According to transition-state theory on ωB97M-V//r2SCAN+rVV10, the reaction O-H* + Ru(tmm)(CO)3 → O-Ru(CO)3(tmm·H)* (Ru(tmm)(CO)3 = tricarbonyl(trimethylenemethane)ruthenium) at a full inhibitor layer of butanoic acid (bound by nPrCOOH + OH* → C4H7O2* + H2O; 0.7 per nm²) on methylated a-SiO2 slab modeling SiOCH, bearing 2.8 Si-CH3 groups and 1.4 OH groups per nm² (1.45 nm² periodic slab, gas held at 10 Pa) (remark: not checked against measurements; one patch of a glass that a learned potential made; the product can fall back, so it assumes a further step that takes 1 s; the slab may have a lower form; with estimated vibrations) has a log10 of net reaction events per site per second at 150 °C, disregarding competing reactions of -27.1, a log10 of net reaction events per site per second at 250 °C, disregarding competing reactions of -24.1 and a log10 of net reaction events per site per second at 350 °C, disregarding competing reactions of -22.4.
According to transition-state theory on r2SCAN+rVV10, the reaction N-H* + MoO2(acac)2 → N-MoO2(acac)* + Hacac (MoO2(acac)2 = bis(acetylacetonato)dioxomolybdenum) at a full inhibitor layer of acetic acid (bound by AcOH + NH2* → C2H3O2* + NH3; 4.3 per nm²) on a-Si3N4 with 4.3 NH2/nm² and 4.3 NH/nm² (1.16 nm² periodic slab, gas held at 10 Pa) (remark: not checked against measurements; an unconfirmed saddle; its edge-sharing tetrahedra may be unusually reactive; one patch of a glass that a learned potential made; the slab has a lower form; with estimated vibrations) has a log10 of net reaction events per site per second at 150 °C, disregarding competing reactions of -14.9, a log10 of net reaction events per site per second at 250 °C, disregarding competing reactions of -12.9 and a log10 of net reaction events per site per second at 350 °C, disregarding competing reactions of -11.5.
According to transition-state theory on r2SCAN+rVV10, the reaction Hf(OtBu)4 → C16H35HfO4* + H* (by C-H scission; Hf(OtBu)4 = tetrakis(tert-butoxo)hafnium) at a full inhibitor layer of aniline (bound by aniline → C6H6N* + ½ H2; 1.9 per nm²) on clean (0001) surface of ruthenium (1.57 nm² periodic slab, gas held at 10 Pa) (remark: not checked against measurements; assumes that the H is carried off; with estimated vibrations) has a log10 of net reaction events per site per second at 150 °C, disregarding competing reactions of -0.2, a log10 of net reaction events per site per second at 250 °C, disregarding competing reactions of -1.2 and a log10 of net reaction events per site per second at 350 °C, disregarding competing reactions of -1.9.